Simulation summary

crystal & case & method & remark & smallest-magnitude principal component of A(²⁷Al) [MHz] & aluminum-27 A-tensor principal value ranked second by magnitude [MHz] & largest-magnitude principal component of A(²⁷Al) [MHz] \\
\hline
wurtzite aluminum nitride & complex formed by substitutional hafnium on the aluminum site and substitutional carbon on the nitrogen site (Hf$_\text{Al}$–C$_\text{N}$), charge -1, spin 1/2, about Cs symmetry, nucleus: Al with 4 N at 1.85 to 1.90 Å, 5.32 Å from the atom with the most spin, mean of 2 alike & DFT-HSE06 & the isotropic part lacks core polarization & 22.7 & 22.8 & 25.9 \\